Simulation summary

At the r2SCAN+rVV10 level, GeIn2Te4 [R-3m] shows a computed band gap of 0.00 eV.